- tetragonal LaTaNbRu3 [#139]: GGA-PBEsol (remark: doubtful: the cell and its end members may not have kept one structure) energy of mixing from LaNb2Ru3 and LaTa2Ru3 in the P4/mmm structure 0.383 meV/atom